According to r2SCAN+rVV10, corrected for spin-orbit coupling, Bi₄O₃(BO₃)₂ (P2₁/c) has a formation enthalpy of -1.69 eV/atom. Experimentally, Ca3Fe2Si3O12 (Ia-3d) has a formation enthalpy of -5761.6 kJ/mol, or -2.9857 eV/atom (andradite, 298 K). According to rev-vdW-DF2, andradite (Ca₃Fe₂Si₃O₁₂) has a formation enthalpy of -2.72 eV/atom. At the r2SCAN+D3 level, Ca₁₀Ge₁₆B₆O₅₁ (Pba2) shows a formation enthalpy of -2.47 eV/atom. According to rVV10, cubic Cs₂KMnF₆ has a formation enthalpy of -2.89 eV/atom.